Calculated properties

| Formula | Symmetry | Functional | Result |
|---|---|---|---|
| MgZnF4 | C2/m | r2SCAN+rVV10 | hole effective mass along [010] 1.5 m_0; hole effective mass at 4° from the a axis 8.6 m_0 |
| TiPd₉Al₂ | P4/mmm | r²SCAN | Al quadrupolar coupling constant CQ (absolute value) 0.167 MHz; max. NQR freq. (Al) 0.050 MHz |
| RbC3O3 | C2/m | r2SCAN shifted to the HSE06 gap | static refractive index n(0) 2.31; ion-clamped dielectric constant 5.33; RI at 589 nm 2.46; static electronic birefringence 1.037; optical birefringence at 589 nm 1.972; direct absorption onset at α = 1 μm⁻¹ 1.55 eV |
| SrNiSn₂ | Cmcm | r²SCAN | absorptive part of the interband relative permittivity at 3 eV 11; absorptive part of the interband relative permittivity at 5 eV 6.8 |
| RaPuO₄(OH)·H₂O | P1̄ | r²SCAN | formation energy from the elements -2.0 eV atom⁻¹ |
| Ca6Sn2Ge | P-62m | r²SCAN | shortest Ca–Ge bond length 3.11 angstrom; shortest Ca–Sn bond length 3.16 angstrom |
| LaMg₂VN₄ | Pmn2₁ | r²SCAN | occupation n_2p per N atom 4.3; N 2p-band center vs. VBM (occupied states) -1.93 eV |
| C₈H₁₄CaCl₂N₆O₄ | P1̄ | r2SCAN+rVV10 | shortest Ca–O bond length 2.30 angstrom |
| C₁₂H₈Br₂N₂O₂ | P2₁/c | r2SCAN+rVV10 shifted to the HSE06 gap | direct absorption onset at α = 1 μm⁻¹ 3.01 eV; calculated absorption edge offset above Eg 0.01 eV; direct absorption onset at α = 10 μm⁻¹ 3.01 eV; linear absorption coefficient (direct transitions, 589 nm) 0.00 per μm; theoretical maximum power conversion efficiency of a 0.5 μm thick solar cell from direct absorption 4.0 % |
| LaPdAl | Pnma | r²SCAN | bare plasma frequency ωpl 2.39 eV; rms Fermi velocity ⟨v_F²⟩^(1/2) 3.86 ×10⁵ m/s; figure of merit ρ0λ 36.2 ×10⁻¹⁶ Ω m²; minimum unscreened plasma frequency 1.97 eV; largest intraband plasma frequency 2.74 eV; best-axis ρλ 30.3 ×10⁻¹⁶ Ω m² |
| NbCoAuZn | P4mm | r²SCAN | occupation n_4d per Nb atom 4.4; Nb 4d-band center vs. EF (occupied states) -2.29 eV; occupation n_3d per Co atom 7.8; Co 3d-band center vs. EF (occupied states) -2.37 eV; occupation n_5d per Au atom 9.7; Au 5d-band center vs. EF (occupied states) -5.09 eV |
| Na₃CoCl₆ | P1̄ | r2SCAN+U | V/N 24 Å3/atom |
| In4(P2S6)3 | P21/c | r2SCAN+rVV10 shifted to the HSE06 gap | static refractive index n(0) 2.48; ion-clamped dielectric constant 6.16; RI at 589 nm 2.63; static electronic birefringence 0.274; optical birefringence at 589 nm 0.335; direct absorption onset at α = 1 μm⁻¹ 3.12 eV |
| ordered GeSe₀.₈S₀.₂ | C2/m | r²SCAN | stiffness coefficient c11 112 GPa; stiffness coefficient c12 46.6 GPa; stiffness coefficient c13 29.5 GPa; stiffness coefficient c22 125 GPa; stiffness coefficient c23 16.9 GPa; stiffness coefficient c33 142 GPa |
| BaRhPtGe₂ | I4̄m2 | r²SCAN | electronic density of states at the Fermi level N(EF) 0.43 per eV per atom |
| Ta3Mo2Ir | P4/mmm | r²SCAN | worst-axis ρ0λ 16.0 ×10⁻¹⁶ Ω m² |
| ordered AcW₀.₅Mo₀.₅N₃ | P4mm | r²SCAN | V/N 14 Å3/atom |
| KTlNbCl₆ | P3̄1c | r2SCAN+rVV10 | principal component of the electric field gradient at the niobium site 13.9 ×10²¹ V/m²; EFG asymmetry parameter η at the Nb site 0.12; Nb quadrupolar coupling constant CQ (absolute value) 108 MHz; max. NQR freq. (Nb) 17.9 MHz; principal component of the electric field gradient at the chlorine site 7.91 ×10²¹ V/m²; EFG asymmetry parameter η at the Cl site 0.75 |
| YBi₂WO₈ | Cmmm | r²SCAN | stiffness coefficient c44 65.5 GPa; stiffness coefficient c55 34.2 GPa; stiffness coefficient c66 17.8 GPa |
| 6H-BaTcO₃ | - | r²SCAN | band gap pressure coefficient -27.1 meV/GPa; calculated derivative of the band gap with respect to ln V 3.81 eV; calculated change in the smallest direct energy gap per unit volumetric strain 2.41 eV; slope of ln(magnetic moment) vs. ln(volume) 1.08; K 141 GPa |
| WMnRuAl | F4̄3m | r²SCAN | magnetization M 0.0 μB/atom |
| Sc₃PtAl₃Ge₂ | P6̄2m | r²SCAN | V/N 17 Å3/atom |
| SrAu3Zn2 | Cmcm | r²SCAN | unscreened intraband plasma energy 4.23 eV; minimum unscreened plasma energy over polarizations 3.41 eV; lowest plasmon frequency 8.11 eV; quasi-static Q_LSPR (−ε1/ε2) at 633 nm 0.58; total solar absorptance of an opaque surface 33 %; VLT (10 nm film) 26 % |
| HfAgZn | P4/nmm | r²SCAN | mean atoms-in-molecules (AIM) basin volume for Hf 18.5 Å^3; mean atoms-in-molecules (AIM) basin volume for Ag 17.9 Å^3; mean atoms-in-molecules (AIM) basin volume for Zn 16.3 Å^3 |
| Y(OH)₂F | P2₁/m | r²SCAN | occupation n_2p per F atom 5.6; F 2p-band center vs. VBM (occupied states) -3.02 eV |
| CaAgAl₃ | Cmcm | r²SCAN | average Bader charge of Ca 1.39 e; average Bader charge of Ag -2.02 e; average Bader charge of Al 0.21 e |
| Rb₃Mn₂Br₄Cl₃ | Immm | r2SCAN+U+rVV10 | calculated direct gap Eg^dir 4.48 eV |
| ZrNiCu | I4mm | r²SCAN | 450 nm reflectance 47 %; 550 nm reflectance 51 %; 633 nm reflectance 51 %; 650 nm reflectance 49 % |
| Ti₃NiGa₂ | P4/mmm | r²SCAN | largest sphere-integrated spin magnetisation 0.47 μ_B |
| Mn₂F₅ | C2/c | r2SCAN+U | bare plasma frequency ωpl 0.93 eV; rms Fermi velocity ⟨v_F²⟩^(1/2) 2.07 ×10⁵ m/s; figure of merit ρ0λ 128 ×10⁻¹⁶ Ω m²; minimum unscreened plasma frequency 0.06 eV; largest intraband plasma frequency 1.58 eV; best-axis ρλ 46.0 ×10⁻¹⁶ Ω m² |
| C7H5FeNO5 | P21/c | r2SCAN+rVV10 | mean local plus induced spin moment per Fe atom 4 μ_B |
| InGa₂CrS₆ | C2/c | r²SCAN | me* at 5° from a 1.4 m_0; conduction-band effective mass along b 1.7 m_0; me* at 5° from the ab-plane normal 13 m_0 |